First-principles data

Ti2TaMoS8 [Pmm2]; r²SCAN+rVV10; formation energy: -1.28 eV/atom
dicobalt nitride [Pbcn]; r²SCAN-L; formation energy: 0.07 eV/atom
Cr5Al2CN2 [R-3m], FM; GAM (remark: doubtful: it includes the strain energy of another functional's geometry); formation energy: 0.09 eV/atom
HfZr2VN4 [C2], FM; HSE06; formation energy: -1.72 eV/atom
VNi3AlGa [P4mm]; PBEsol; formation energy: -0.40 eV/atom
BaRhPb3 [I4mm]; r²SCAN; formation energy: -0.50 eV/atom
Ag2UO4 [I4/mmm]; r²SCAN; formation energy: -1.88 eV/atom
WMo2S2Se2Te2 [P3m1]; mBEEF (remark: doubtful: it includes the strain energy of another functional's geometry); formation energy: -0.50 eV/atom
LuRu2GaC [Cmcm]; PBEsol; formation energy: -0.36 eV/atom
Al2Ga2BP5 [R3m], R3m atomic arrangement with 14% mixed pairs; HSE06; formation energy: -0.42 eV/atom
AgGa2PSe2 [I-4m2]; PBEsol; formation energy: -0.39 eV/atom
Ni9AuSi2 [P4/mmm]; r²SCAN; formation energy: -0.23 eV/atom
Sc2SbS [R-3m]; HSE06 (remark: doubtful: it includes the strain energy of another functional's geometry); formation energy: -1.50 eV/atom
ZrCu4Cd [F-43m]; r²SCAN; formation energy: -0.17 eV/atom
CdY2Cu2 [P4/mbm]; PBEsol; formation energy: -0.31 eV/atom
LiHg2AlSe4 [I-4]; HSE06; formation energy: -0.77 eV/atom
ordered Sr0.2Ba0.8Se0.8S0.2 [Immm]; PET-OMat-S (machine-learned potential); formation energy: -2.05 eV/atom
Y4Sb3Se [Pmm2]; PBEsol; formation energy: -1.28 eV/atom
CuAl2SbSe2 [I-4m2]; r²SCAN; formation energy: -0.52 eV/atom
Mg2Ni2Ga3 [C2/m]; PBEsol; formation energy: -0.38 eV/atom
ordered HgGeTe0.5Se0.5 [P21/m]; PBEsol; formation energy: -0.07 eV/atom
Mn5S6 [P-31c]; r²SCAN (remark: not the ground state); formation energy: -0.97 eV/atom
Ba3Sr3Zn2CdIn3 [Imm2]; r²SCAN; formation energy: -0.38 eV/atom
MnFePdNi9 [P4mm]; r²SCAN (remark: doubtful: it includes the strain energy of another functional's geometry); formation energy: -0.09 eV/atom